DFT results

compound, space group, case, method, remark, result
TaMoRuNi5, Pmm2, -, DFT-PBEsol, -, density of electronic states g(E) within roughly 0.2 eV on either side of the Fermi level 1.168 states/eV per atom
MgZr4N5, "Immm, orthorhombic", under biaxial strain of -1.5% in the (001) plane, PET-OMAD-S (machine-learned potential), -, "strain energy 8.226 meV/atom; average in-plane normal stress (+ tensile, − compressive) -7.706 GPa"
half-Heusler TbPtSb, -, -, DFT-HSE06, doubtful, computed band gap 0.8 eV
ordered Sn0.5Ge0.5Se, "R-3m, rhombohedral", -, DFT-r2SCAN, -, ΔEf -0.3 eV atom⁻¹
Hf2Ir2Co2InGa, "P-4m2, tetragonal", "P-4m2-type order, 33% pairs of dissimilar atoms", DFT-r2SCAN, doubtful: it includes the strain energy of another functional's geometry, total energy with respect to the P-4m2 configuration with 100% unlike-atom pairs 173.9 meV/atom
C24H28N2O4, "C2/c, monoclinic", pressure: 3 GPa, optB88-vdW, -, hole eff. mass (directional harmonic avg.) 2.091 m0
TaCo3Al2, P4/mmm, -, MACE-MPA-0 (machine-learned potential), -, c44 93.78 GPa; Voigt-Reuss-Hill Poisson ratio ν_VRH 0.304; longitudinal wave velocity of the polycrystalline aggregate 5.876 km/s; vt (polycrystal) 3.118 km/s; Debye temperature ΘD from the average sound velocity 446.6 K
Ag8Fe, "I4/mmm, tetragonal", -, DFT-r2SCAN, not the ground state, magnetic moment 0.3 μB per atom